DFT results

r2SCAN meta-GGA predicts that a complex of an Al substitutional on B and a Si substitutional on B in h-boron nitride (space group No. 194) (at the measured lattice, charge -1, atom: N with 1 B at 1.40 Å, 1 Si at 1.72 Å and 1 Al at 1.74 Å, 1.7 Å from the defect) has a net Bader charge on N in the ground state of -2.29 e and a Δq_Bader(N) relative to the pristine bulk of -0.07 e.